When the conversion of adsorbed NH3 and adsorbed oxygen into adsorbed NH2 and adsorbed OH on Ni(111) is calculated with rev-vdW-DF2, the transition-state N–H bond length for the bond being broken is 2.39 Å, the length of the forming H-O bond in the transition state is 0.98 Å, the imaginary frequency of the transition state (magnitude, rigid slab) is 167 cm⁻¹, the net QTAIM charge on the adsorbate in the transition state is -0.86 e and the zero-point energy contribution to the forward activation barrier is -0.12 eV.

When Cl atom loss from gaseous TiCl2(NH3) to form TiCl(NH3) is calculated with B2GP-PLYP-D3(BJ)//ωB97X-D3(BJ) (remark: not checked against measurements; a ground state's spin is unsure), the bond cleavage energy at 0 K is 5.21 eV.

When a parallel bilayer of PtSe2 on HfS2 in AbC BcA stacking (sites lettered from the bottom, anions in capitals, strained to a common lattice) is calculated with DFT-LDA (remark: not checked against measurements), the bilayer energy minus that of the AbC AbC stacking sequence is 25.58 meV per unit cell, the spacing of the atomic planes bounding the van der Waals gap is 2.952 Å, the change in electrostatic potential from the bottom vacuum to the top vacuum is 67.6 mV, the interlayer C-mode frequency (rigid-layer approximation) is 12.1 cm⁻¹ and the rigid-layer compressional mode frequency is 28.8 cm⁻¹.

We ran transition-state theory on ωB97M-V//r2SCAN+rVV10 on bis(cyclopentadienyl)ruthenium adsorbed on β-phase Si3N4(0001) covered by 6.0 OH and 6.0 NH per nm² (simulation cell cross-section 1.50 nm²) (remark: not checked against measurements; the slab has a lower form) and found that its Ea(molecular desorption, 250 °C) in the Arrhenius rate law is 0.64 eV, its decadic logarithm of the molecular desorption rate constant in s⁻¹ at 150 °C is 9.1, its decadic logarithm of the molecular desorption rate constant in s⁻¹ at 250 °C is 10.6, its decadic logarithm of the molecular desorption rate constant in s⁻¹ at 350 °C is 11.6 and its decadic logarithm of the molecular desorption rate constant in s⁻¹ at 450 °C is 12.2.

We ran r2SCAN+rVV10 on an unsupported 8-cation-layer Hf0.5Zr0.5O2 (-101) slab cleaved from the monoclinic P21/c phase (alternating Hf/Zr layers, coverage of 4 H2O per 35 Å² surface cell on each side) (remark: not checked against measurements) and found that its average Bader charge per cation in cation layer 1 from each surface, both sides averaged is 2.68 e, its average Bader charge per cation in cation layer 2 from each surface, both sides averaged is 2.66 e, its average Bader charge per cation in cation layer 3 from each surface, both sides averaged is 2.66 e and its average Bader charge per cation in cation layer 4 from each surface, both sides averaged is 2.66 e.

We ran RPA+rSE@PBEsol//r2SCAN+rVV10 on H2S adsorbed on 4H-SiC(0001), with one H on each top Si atom (coverage 1.02 per nm², intact) (remark: not checked against measurements) and found that its adsorption energy, negative when adsorption is favourable is -0.10 eV.

We ran DFT (PBEsol) on the Cl_i defect in θ-Al2O3 (space group C2/m) (in the lowest-energy configuration along its migration path) (remark: not checked against measurements) and found that its trace of the relaxation volume tensor for q = -1, EF at the VBM is 16.1 Å3 and its defect relaxation volume in charge state -1 at EF = E_CBM is 8.9 Å3.

We ran PBEsol (partly with r2SCAN force constants) + T-matrix and Boltzmann transport on the In_B defect in zincblende BP (with 1 × 10²⁰ cm⁻³ of charge-neutral defects) (remark: the same calculation in r2SCAN missed its lab check; from a small supercell, whose images affect the defect strongly) and found that its average defect scattering rate of 1.5 THz phonons from mass contrast alone is 0.53 ns⁻¹, its average defect scattering rate of 2 THz phonons from mass contrast alone is 2.0 ns⁻¹, its average defect scattering rate of 3 THz phonons from mass contrast alone is 22 ns⁻¹, its average defect scattering rate of 4 THz phonons from mass contrast alone is 310 ns⁻¹, its average defect scattering rate of 6 THz phonons from mass contrast alone is 100 ns⁻¹ and its average defect scattering rate of 8 THz phonons from mass contrast alone is 70 ns⁻¹.

We ran r2SCAN+rVV10 on an O atom (bonded to H and C, and to Zn of the surface; donating an H bond to O) of intact adsorbed EtOH on bare, unpassivated amorphous InGaZnO4 (θ = 0.86 nm⁻²) (remark: one small patch, and a learned potential made the glass) and found that its oxygen–hydrogen bond length is 1.02 Å, its oxygen–carbon bond length is 1.45 Å, its d(O–Zn_surf) is 2.01 Å, its H···O distance as donor D in D–H···O is 1.62 Å and its vertical distance above the highest heavy atom of the adsorbate-free surface is 0.1 Å.

We ran r2SCAN with HSE06 band edges + a polaron self-interaction correction on the Cl_N defect in Al7N8Sc (space group Cm) (ordered alloy structure, 2a position with 4 bonds to Al averaging 1.94 Å in the host, growth conditions minimizing the defect formation energy, μ − μ(element) = -2.82 eV for Cl and -3.05 eV for N) (remark: the host itself is unstable; the chemical potentials are unsure; not converged with the cell's size; not checked against measurements) and found that its charge-state +1 formation energy (EF at the VB maximum) is 1.08 eV.

When the reaction O-H* + Hf(OtBu)4 → O-Hf(OtBu)3* + tBuOH (Hf(OtBu)4 = tetrakis(tert-butoxo)hafnium) at a full inhibitor layer of aniline (bound by aniline + OH* → C6H6N* + H2O; 4.2 per nm²) on a-HfO2 (6.7 OH/nm²) (simulation cell cross-section 1.19 nm²) is calculated with rev-vdW-DF2//r2SCAN+rVV10 (remark: not checked against measurements; a surface atom is drawn up, over an unknown barrier; an unconfirmed saddle; one patch of a glass that a learned potential made), the apparent activation energy relative to the separated reactants is 1.57 eV and the TS energy on the inhibited surface relative to that on the uninhibited surface, each at its best site is 3.08 eV.

When the gas-phase ion-pair formation e⁻ + Rh(MeCp)(CO) → Rh(CO)⁺ + MeCp⁻ + e⁻ is calculated with ωB97M-V//ωB97X-D3(BJ) (remark: not checked against measurements; a ground state's spin is unsure), the reaction threshold energy from thermochemistry at 0 K is 8.91 eV.

We ran r2SCAN+rVV10 on an adsorbed Cu 4-mer on O-modified W(110) (2×1 adlayer, θ = 1/2, threefold-coordinated sites) (most stable of the structures adsorbed flat) and found that its smallest Cu-Cu separation within the cluster is 2.26 Å, its minimum distance to surface O atoms is 1.95 Å, its cluster charge by Bader (QTAIM) partitioning is 0.27 e, its μ_spin(cluster), Hirshfeld is 0.0 Bohr magnetons and its adhesion energy relative to the free cluster frozen in its supported geometry (positive = bound) is 7.52 eV.

When the Sc adatom on the mixed Al–Sc termination of L1_2-type Al3Sc(211) (non-reconstructed surface, lowest-γ termination) is calculated with r2SCAN + transition-state theory with r2SCAN vibrations (remark: this method missed its lab check on pure metals' adatoms; a lower path may exist; uses lower magnetic states in which it wasn't relaxed), the log10 D_defect (cm²/s) at 300 °C, ⊥ [01-1] is -13.7, the log10 of the surface mass-transport diffusivity δD (cm³/s) at 100 °C across [01-1], stoichiometric crystal is -47.1, the log10 of the surface mass-transport diffusivity δD (cm³/s) at 300 °C across [01-1], stoichiometric crystal is -33.6 and the log10 of the surface mass-transport diffusivity δD (cm³/s) at 400 °C across [01-1], stoichiometric crystal is -29.8.

When As4BaCu8 (space group I4/m) (after r2SCAN structural relaxation) is calculated with r2SCAN + SOC, the ρ₀λ product along a (constant mean free path approximation) is 38.9 ×10⁻¹⁶ Ω m², the ρλ along the c axis at constant λ is 12.6 ×10⁻¹⁶ Ω m² and the resistivity scaling figure of merit ρλ (constant-λ approximation, from orientation-averaged σ) is 23.0 ×10⁻¹⁶ Ω m².

When the gas-phase reaction Ru(C2H5)Cp(CO)2 + cyclo[OSiH2OSiH2OSiH2] → Ru(OSiH2OSiH2OSiH2CH2CH3)Cp(CO)2 (second reactant: a molecular model of a siloxane ring of three Si; surface modeled: silica) is calculated with transition-state theory with Eckart tunneling on r2SCAN-D4//ωB97X-D3(BJ) (remark: not checked against measurements; part of the path wasn't followed, so the barrier may be higher), the log10(k∞/cm³ molecule⁻¹ s⁻¹) at 100 °C is -50.3, the log10(k∞/cm³ molecule⁻¹ s⁻¹) at 200 °C is -43.0, the log10(k∞/cm³ molecule⁻¹ s⁻¹) at 300 °C is -38.2 and the log10(k∞/cm³ molecule⁻¹ s⁻¹) at 400 °C is -34.8.

When interstitial C near the interface of SiO2 on the polar faces of 4H-SiC (1.0 Å into the amorphous SiO2 from interface 1, the Si face, (0001), of 4H-SiC against SiO2, bonded to 1 H + 1 O + 1 Si at charge +2, bonded to 1 O + 3 Si at charge -2) is calculated with HSE06 hybrid DFT (remark: one site in one model; the defect moves or rebonds away from this site; this method missed its lab check), the Fermi contact term of the C-13 hyperfine interaction on the highest-spin-density atom, charge state +1 is 68.8 MHz.

When NiAs-type PV is calculated with r2SCAN+rVV10//rev-vdW-DF2 (remark: not checked against measurements), the enthalpy of formation at 298 K from solid V and black phosphorus (harmonic approximation) is -0.906 eV atom⁻¹.

We ran RPBE on rescaled rev-vdW-DF2 geometries on inward migration of atomic nitrogen at the (111) surface of aluminum (2.0 nitrogen atoms nm⁻², surface to subsurface (depth ≤ 2.15 Å), most stable site in each region) (remark: a lower route may have been missed) and found that its overall ΔE‡ (no ZPE correction) is 1.21 eV.

When an O atom (neighbours Ga at 1.82 Å (which has 4 O), Ga at 1.91 Å (5 O), Ga at 1.93 Å (5 O); 2.64 Å from the defect) at an O vacancy (charge +2; the missing O was bonded to 3 Ga; nearest metals Ga at 2.6 Å, Ga at 2.8 Å, Ga at 2.8 Å, Ga at 3.0 Å and Ga at 3.2 Å) in amorphous Ga2O3 (a-Ga2O3) is calculated with HSE06 on r2SCAN geometries (remark: such values missed their lab check; a learned potential made the glass), the nuclear quadrupole coupling constant C_Q of ¹⁷O is 5.00 MHz and the quadrupolar asymmetry is 0.15.

When the gas-phase reaction MoOF4 → MoOF3 + F is calculated with a collision-limit estimate on r2SCAN-D4//PBE0-D3(BJ) with Lindemann falloff (remark: not checked against measurements), the upper bound on the rate constant as log10(k/s⁻¹), 300 °C, 100 Pa N2 is -23.5.

When the aqueous cleavage of the Ti-N bond of Ti(OH)3-NHTi(OH)3 (a cluster model of the oxidised surface of a nitride of Ti) by oxalic acid (3 further explicit waters, etchant at 1 mol/L, a path on which the metal first binds the new group) is calculated with ωB97M-V/SMD//B3LYP-D4 (remark: this method missed its lab check; rough, as its top isn't a saddle; the metal has fewer neighbors than in many solids, so may react far more easily than its film; the metal may hold too few waters; ωB97M-V's barriers on metals are below measured ones; forms with a further bridge, which can be much lower, were left out), the gas-phase electronic energy component of the Gibbs free energy of activation at 25 °C is 154.4 kJ/mol, the solvation part of ΔG_act (continuum model, T = 25 °C) is -58.5 kJ/mol, the ΔZPVE term in ΔG‡ (25 °C) is -15.5 kJ/mol, the thermal enthalpy contribution to the Gibbs free energy of activation at 25 °C is 2.1 kJ/mol and the entropic barrier −TΔS‡ at 25 °C is -9.0 kJ/mol.

We ran PBEsol ΔSCF on r2SCAN+rVV10 geometries on a C atom (in C2H5S; bonded to 2 H, C and S) of the adsorbed product of the step OH* + EtSH → SEt* + H2O on bixbyite (Ia-3) Y2O3 with a hydroxylated (111) face carrying bridging OH at an areal density of 3.1 nm⁻² (θ = 0.52 nm⁻²) (remark: not checked against measurements; the product may have lower forms) and found that its core-level C 1s binding-energy shift (relative to C bonded to 2 H, C and S in gaseous EtSH) is -1.92 eV.

We ran r2SCAN meta-GGA on Ti solute at the fcc Ir Σ3 (111)[1-10] STGB (coherent twin) (Ir-site substitution, solute areal density 3.12 nm⁻²) and found that its minimum Ti-Ir internuclear distance is 2.69 Å, its Bader charge on the titanium solute is 1.61 e and its segregation-induced normal expansion of the grain boundary, relative to the undecorated boundary is 0.00 Å.

When the reaction Si-C + H2 → Si-H + H-C of one molecule with one Si-C bond in Si40O40N18C10H14 model of amorphous SiOCN with 11 at.% hydrogen (one typical site, d(Si–C) = 1.84 Å, ∠Si–C–X = 106°, 113° and 114° to this bond, attacked Si coordination 1 O + 2 N + 1 C, leaving C coordination 2 H + 2 Si) is calculated with PBE0-D3(BJ) on r2SCAN+rVV10 geometries (remark: barely checked against measurements; the glass is a bond-switching model; other bonds change too; probably about 0.2 eV too low, to judge by coupled cluster on molecules), the transition-state energy relative to the gas-phase molecule and pristine glass is 3.18 eV and the barrier height from the molecule's lowest-energy configuration adjacent to the bond is 3.33 eV.

We ran ωB97M-V/SMD//B3LYP-D4 on the aqueous wet-etch step in which H3PO4 breaks the Si-Cl bond of Si(SiH3)3-Cl (a cluster model for silicon previously etched with a halogen) (associative pathway, 3 additional explicit waters, etchant concentration 1 mol/L) (remark: this method missed its lab check; no saddle was found, so a constrained structure stands in for it) and found that its relative electronic energy of TS2 (Si-Cl scission, separated reactants as zero) is 10.6 kJ/mol.

We ran RPBE on rescaled r2SCAN geometries on a suspended 1.19 nm diameter [100]-oriented nanowire of NTi (space group Fm-3m) (50 atoms per unit cell, composition Ti25N25, T = 300 K, transport along the wire axis) (remark: not checked against measurements) and found that its G_ball (ΔEF = -0.2 eV) is 14.6 G₀, its G_ball (ΔEF = -0.1 eV) is 15.2 G₀, its G_ball (ΔEF = +0.1 eV) is 15.3 G₀ and its G_ball (ΔEF = +0.2 eV) is 14.1 G₀.

When layered hexagonal (held flat) Al0.67Sc0.33N with Gd on 2.08% of the cation sites (stress-free, one quasi-random Al31Sc16GdN48 cell) is calculated with r2SCAN+rVV10 (remark: not checked against measurements), the energy relative to the wurtzite phase is 82.6 meV per formula unit.

When the reaction Al* + 3 F* + 2 HNMe2(g) → Al vacancy + AlF(NMe2)2(g) + 2 HF(g) at a top Al atom (originally bonded to 5 F) on five-coordinate site of α-AlF3(01-12) (1.92 nm^2 surface supercell) is calculated with ωB97M-V//r2SCAN+rVV10 (remark: r2SCAN+rVV10 missed its lab check on which materials etch), the overall reaction energy per removed atom is 7.42 eV.

We ran LAK on B19 MoRh (r²SCAN geometry, b < a < c setting) (remark: the lattice has imaginary phonons at 295 K in one or more functionals) and found that its mean Fermi velocity vF is 6.37 ×10⁵ m/s.

We ran HSE06 hybrid DFT on substitutional vanadium at the Hf site in free-standing monolayer 1T-HfS2 (remark: a hybrid suits the metal reservoir poorly; a lower bound, as the guest's own compounds aren't counted; not checked against measurements) and found that its formation energy of the neutral defect under Hf-rich conditions, with μ_V referenced to bcc V is 2.60 eV and its formation energy of the neutral defect under S-rich conditions, with μ_V referenced to bcc V is -2.72 eV.

We ran r2SCAN+rVV10 on the reaction AcOH → OAc* + H* (by O-H scission; AcOH = acetic acid) on clean Pt(111) (simulation cell cross-section 1.07 nm²) (remark: its electronic state is in doubt) and found that its dTS(O–H) of the bond cleaved in the reaction is 1.56 Å, its lower bound on the imaginary frequency of the transition state is 387 cm⁻¹ and its ZPE(TS) − ZPE(separated reactants) is -0.15 eV.